CuRuO2 in P21/m was studied in r²SCAN+U, where its largest atom-resolved magnetic moment equals 0.64 Bohr magnetons, its saturation magnetization equals 0.00 T and its min(E_non-FM) − EFM equals -1 meV per magnetic atom.